{"formula": "Sr4Ca3Al5", "sg": "P6_3/mmc", "xc": "r²SCAN+rVV10", "net moment [μB/atom]": 0.00}
{"formula": "aluminum trichloride (AlCl3)", "sg": "C2/m", "xc": "r²SCAN+rVV10", "shear modulus [GPa]": 14, "Young's modulus [GPa]": 36}
{"formula": "La16VSi11", "sg": "P-4", "xc": "r2SCAN", "remark": "the magnetic order is undecided", "net moment [μB/atom]": 0.25}
{"formula": "NBT (NaBiTi2O6)", "sg": "R3", "case": "neutral oxygen vacancy defect, O-rich", "xc": "r2SCAN", "defect formation energy [eV]": 4.71}
{"formula": "BaPdP2O7", "sg": "P-1", "xc": "r2SCAN", "volume [Å³/atom]": 14.5}
{"formula": "Ag8MnAl7Te16", "sg": "I-4", "xc": "HSEsol", "largest atomic moment [μB]": 4.37, "magnetisation [T]": 0.05}
{"formula": "Bi16SiO19(SO3)7", "sg": "P1", "xc": "HSE06", "net moment [μB/atom]": 0.00}
{"formula": "Y5Ge3(10-11) surface", "sg": "P6_3/mcm", "xc": "r2SCAN", "surface energy [J/m2]": 1.35}